According to Kwant, on bands from HSE06 with spin-orbit coupling, RbZn4P3 (R-3m) (donors: 5, acceptors: 5, bias: 0.3) has a tunneling current density at 0.3 V reverse bias of 1.52 log₁₀ of A/cm². At the Kwant, on bands from HSE06 with spin-orbit coupling level, Mg2SSe (P-4m2, no. 115) shows a tunneling current density at 0.3 V reverse bias of -4.05 log₁₀ of A/cm². At the Kwant, on bands from r²SCAN with spin-orbit coupling level, Mg2O4Pt (Imma, no. 74) (plane: (1 0 0), donors: 5, acceptors: 5, bias: 0.3) shows a tunneling current density at 0.3 V reverse bias of -3 log₁₀ of A/cm².